AlGa₃TeSeS₂ in No. 1, P1 site ordering, fraction of unlike pairs = 50% by rev-vdW-DF2 (remark: doubtful: it relaxed to a cell whose proportions differ from the given one's by over 8%) -> energy of formation -0.61 eV per atom